HSE06 run on MgScPdNi (F-43m) finished: ΔH_f = -0.7 eV atom⁻¹
PBEsol run on ordered LuSc3Sb0.5As3.5 (Imm2, orthorhombic) finished: average volume per atom = 21 Å3/atom
PBEsol run on MoWTiHf2N5 (Imm2, orthorhombic) finished: ΔH_f = -1.3 eV atom⁻¹
HSE06 run on ordered Mg0.5Zn0.5S (P-4m2, tetragonal), +1.5% (001) biaxial strain finished: average volume per atom = 21 Å3/atom